Simulation summary

Si on Ga's site near the interface of amorphous HfO2 on amorphous InGaZnO4 (2.8 Å into the amorphous InGaZnO4 from interface 1) was studied in HSE (remark: one site in one model; shallow levels aren't counted), where its thermodynamically stable charge state for all Fermi levels in the gap of amorphous InGaZnO4 equals 1 e.
near-interface oxygen vacancy in a-SiO2/a-InGaZnO4, structural model 2 (site with 1 In and 2 Zn neighbors in amorphous InGaZnO4, 1.2 Å away from interface 1) was studied in HSE (remark: one site in one model; shallow levels aren't counted; the defect moves or rebonds away from this site; a nearby site is lower; a lower structure may be missing), where its thermodynamically stable charge state for all Fermi levels in the gap of amorphous InGaZnO4 equals 2 e.
an O vacancy with added F near the interface of amorphous Al2O3 on amorphous InGaZnO4 (1.4 Å into the amorphous Al2O3 from interface 2) was studied in HISS (remark: one site in one model; shallow levels aren't counted), where its thermodynamically stable charge state for all Fermi levels in the gap of amorphous InGaZnO4 equals 1 e.